Computed values

the (001) CaCu2In surface (Pmma) (7.2 Å thin film) was studied in HSE06 hybrid DFT, where its N(E) within ~0.2 eV of EF equals 0.518 states/eV per atom. A (001)-oriented film of Zr2C (~9 Å thick, outermost Zr replaced by V) was studied in r2SCAN meta-GGA, where its N(E) within ~0.2 eV of EF equals 0.819 states/eV per atom. the (010) Mg2Y3Au3Zn surface (Amm2) (19.5 Å thin film) was studied in DFT (PBEsol), where its N(E) within ~0.2 eV of EF equals 0.803 states/eV per atom. the (11-20) WMoGe2 surface (P-6m2) (9.5 Å thin film) was studied in r2SCAN meta-GGA, where its N(E) within ~0.2 eV of EF equals 0.463 states/eV per atom. Within DFT (PBEsol), the (010) In2Sn5 surface (Immm) (11.2 Å thin film) (remark: doubtful) is found to have a N(E) within ~0.2 eV of EF of 0.462 states/eV per atom. The (010) surface of La6GeTe5 (C2/m) (6.7 Å film) was studied in r2SCAN meta-GGA, where its N(E) within ~0.2 eV of EF equals 0.490 states/eV per atom. Within HISS, the (110) PtIn5 surface (I4/mcm) (7.0 Å thin film) is found to have a N(E) within ~0.2 eV of EF of 0.333 states/eV per atom. The (110) surface of RuCo4Ni3 (Pmm2) (6.1 Å film) was studied in DFT (PBEsol), where its N(E) within ~0.2 eV of EF equals 1.405 states/eV per atom, its spin polarization near EF equals -39.22 % and its maximum site-projected spin moment equals 1.799 μ_B. The (110) surface of ScNi2Ga (Fm-3m) (10.5 Å film) was studied in r2SCAN meta-GGA, where its N(E) within ~0.2 eV of EF equals 0.658 states/eV per atom. The (001) surface of Cr2ZrS4 (C2/m) (16.2 Å film) was studied in DFT-LDA, where its N(E) within ~0.2 eV of EF equals 0.540 states/eV per atom, its spin polarization near EF equals 26.60 % and its maximum site-projected spin moment equals 2.893 μ_B. the (111) Cs2BiF6 surface (Fm-3m) (10.7 Å thin film) was studied in r2SCAN meta-GGA, where its N(E) within ~0.2 eV of EF equals 0.550 states/eV per atom. Sr2Ni3 (Immm) was studied in r2SCAN meta-GGA, where its N(E) within ~0.2 eV of EF equals 0.642 states/eV per atom. Within HSE06 hybrid DFT, the (10-11) ScAl2Si2 surface (P-3m1) (9.3 Å thin film) is found to have a N(E) within ~0.2 eV of EF of 0.304 states/eV per atom. the (100) HfNiSi2 surface (P4/nmm) (11.0 Å thin film) was studied in HSE06 hybrid DFT, where its N(E) within ~0.2 eV of EF equals 0.353 states/eV per atom. Within HSE06 hybrid DFT, the (110) ScRhCuAl surface (F-43m) (10.9 Å thin film) is found to have a N(E) within ~0.2 eV of EF of 0.469 states/eV per atom. the (010) CaNiAl surface (Pbcm) (7.5 Å thin film) was studied in DFT (PBEsol), where its N(E) within ~0.2 eV of EF equals 0.451 states/eV per atom. Nb2Te3 (C2/m) was studied in r2SCAN meta-GGA, where its N(E) within ~0.2 eV of EF equals 0.570 states/eV per atom. Within DFT-LDA, Pd3CuGa2 (P4/mmm) (remark: doubtful) is found to have a N(E) within ~0.2 eV of EF of 0.420 states/eV per atom. the (010) Pd2Se3 surface (Pbcn) (6.5 Å thin film) was studied in r2SCAN meta-GGA, where its N(E) within ~0.2 eV of EF equals 0.681 states/eV per atom. The (11-20) surface of Pt3Ni (R-3m) (8.2 Å film) was studied in HSE03, where its N(E) within ~0.2 eV of EF equals 0.482 states/eV per atom, its spin polarization near EF equals -34.26 % and its maximum site-projected spin moment equals 1.432 μ_B. Within MS-B86bl, the (101) surface of Hf2Ge (I4/mcm) (4.1 Å film) is found to have a N(E) within ~0.2 eV of EF of 1.028 states/eV per atom. Within r2SCAN meta-GGA, the (110) MnAu2Zn surface (Fm-3m) (4.4 Å thin film) is found to have a N(E) within ~0.2 eV of EF of 0.443 states/eV per atom and a maximum site-projected spin moment of 4.457 μ_B. Within DFT (PBEsol), the (001) Nb2W2Mo3 surface (C2/m) (21.1 Å thin film) is found to have a N(E) within ~0.2 eV of EF of 0.628 states/eV per atom. the (110) RuPtP surface (F-43m) (11.8 Å thin film) was studied in r2SCAN meta-GGA (remark: doubtful), where its N(E) within ~0.2 eV of EF equals 0.488 states/eV per atom.